Computed values

In5GaAs6 (P3m1), neutral In vacancy (site 1 of 5), 36-atom cell, from the pure elements / GGA-PBEsol (remark: doubtful) / formation energy 3.04 eV
VZr2Te6, neutral tellurium-site vacancy (next to 3 Zr) in a sheet, 27-atom host supercell, chemical potentials taken from the elemental phases / r2SCAN meta-GGA / formation energy 1.65 eV
AuPd2AgO4 (P2/m), neutral silver antisite on the palladium site (6-fold site), 24-atom host supercell, chemical potentials taken from the elemental phases / r2SCAN meta-GGA / formation energy 1.69 eV
Hf3CN2 (P4/mmm), neutral nitrogen-site vacancy (site 2 of 3), 48-atom host supercell, chemical potentials taken from the elemental phases / GGA-PBEsol (remark: doubtful) / formation energy 3.35 eV
Cu2Pd5Hf (C2/m), neutral palladium-site vacancy (next to 4 Hf and 8 Pd), 32-atom host supercell, chemical potentials taken from the elemental phases / SevenNet-0 (machine-learned potential) / formation energy 1.31 eV
rhombohedral GaLaO3, neutral lanthanum-site vacancy, 30-atom host supercell, chemical potentials taken from the elemental phases / GGA-PBEsol / formation energy 12.80 eV
Al7Cu2Y2La (C2/m), neutral lanthanum antisite on the aluminum site (6-fold site), 36-atom host supercell, chemical potentials taken from the elemental phases / PET-OMat-S (machine-learned potential) / formation energy 2.90 eV
Al4Ga3InAs8 (Pm), neutral arsenic antisite on the gallium site (site 1 of 3), 32-atom host supercell, chemical potentials taken from the elemental phases / GGA-PBEsol / formation energy 1.75 eV